DFT results

With PBEsol on rescaled r2SCAN geometries, we obtain for a freestanding (110) thin film (t = 0.72 nm) of Al₃Sc (space group Pm3̄m, No. 221) (5 atomic layers, Al-terminated on both sides, ordered F adlayer of 4.2 atoms/nm² on the top surface) (remark: not checked against measurements) an adsorption energy per F atom relative to ½ F₂ (negative = bound, no ZPE) of -4.62 eV.
Calculations on a freestanding (111) thin film (t = 0.62 nm) of NiSi₂ (space group Fm3̄m, No. 225) (6-atomic-layer slab, Si-terminated on both sides, unrelaxed spacing of 0.78 Å to the subsurface Ni layer, ordered F adlayer of 8 atoms/nm² on the top surface) with PBEsol on rescaled r2SCAN geometries (remark: not checked against measurements) yield an adsorption energy per F atom relative to ½ F₂ (negative = bound, no ZPE) of -3.98 eV.
Calculations on a freestanding (010) thin film (t = 0.67 nm) of NiSi (space group Pnma, No. 62) (4-atomic-layer slab, ordered F adsorption on the top side at a coverage of 3.5 × 10¹⁴ atoms/cm²) with RPBE on rescaled r2SCAN geometries (remark: not checked against measurements) yield an adsorption energy per F atom relative to ½ F₂ (negative = bound, no ZPE) of -4.04 eV.
With PBEsol on rescaled r2SCAN geometries, we obtain for a freestanding (101) thin film (t = 0.59 nm) of MoSi₂ (space group I4/mmm, No. 139) (6-atomic-layer slab, Si-terminated on both sides, unrelaxed spacing of 0.99 Å to the subsurface Mo layer, ordered F adlayer of 7.4 atoms/nm² on the top surface) (remark: not checked against measurements) an adsorption energy per F atom relative to ½ F₂ (negative = bound, no ZPE) of -4.02 eV.
With PBEsol on rescaled r2SCAN geometries, we obtain for a freestanding (111) thin film (t = 1.84 nm) of CoSi₂ (space group Fm3̄m, No. 225) (18-atomic-layer slab, Si-terminated on both sides, unrelaxed spacing of 0.77 Å to the subsurface Co layer, ordered F adlayer of 8.2 atoms/nm² on the top surface) (remark: not checked against measurements; partly reconstructed from the ideal cut) an adsorption energy per F atom relative to ½ F₂ (negative = bound, no ZPE) of -4.03 eV.
With RPBE on rescaled r2SCAN geometries, we obtain for a freestanding (110) thin film (t = 0.67 nm) of Mo (space group Im3̄m, No. 229) (3-atomic-layer slab, ordered F adsorption on the top side at a coverage of 7.1 × 10¹⁴ atoms/cm²) (remark: not checked against measurements) an adsorption energy per F atom relative to ½ F₂ (negative = bound, no ZPE) of -3.83 eV.
With RPBE on rescaled r2SCAN geometries, we obtain for a free-standing 1.07 nm thick (100) film of Cu (space group Fm-3m) (6 atomic layers, with 7.8 F atoms/nm² adsorbed in an ordered layer on the top face) (remark: not checked against measurements) an adsorption energy per F atom relative to ½ F₂ (negative = bound, no ZPE) of -2.72 eV.
Calculations on a free-standing 3.04 nm thick (110) film of NiAl (space group Pm-3m) (15 atomic layers, with 8.6 F atoms/nm² adsorbed in an ordered layer on the top face) with PBEsol on rescaled r2SCAN geometries (remark: not checked against measurements) yield an adsorption energy per F atom relative to ½ F₂ (negative = bound, no ZPE) of -3.70 eV.
Calculations on a freestanding (111) thin film (t = 1.1 nm) of Rh (space group Fm3̄m, No. 225) (5-atomic-layer slab, ordered F adsorption on the top side at a coverage of 8 × 10¹⁴ atoms/cm²) with PBEsol on rescaled r2SCAN geometries (remark: not checked against measurements) yield an adsorption energy per F atom relative to ½ F₂ (negative = bound, no ZPE) of -2.46 eV.
With PBEsol on rescaled r2SCAN geometries, we obtain for a freestanding (0001) thin film (t = 1.75 nm) of MoP (space group P6̄m2, No. 187) (11 atomic layers, Mo-terminated on both sides, ordered F adlayer of 5.5 atoms/nm² on the top surface) (remark: not checked against measurements) an adsorption energy per F atom relative to ½ F₂ (negative = bound, no ZPE) of -4.07 eV.
With RPBE on rescaled r2SCAN geometries, we obtain for a freestanding (100) thin film (t = 0.75 nm) of RuAl (space group Pm3̄m, No. 221) (5 atomic layers, Al-terminated on both sides, ordered F adlayer of 5.6 atoms/nm² on the top surface) (remark: not checked against measurements) an adsorption energy per F atom relative to ½ F₂ (negative = bound, no ZPE) of -4.37 eV.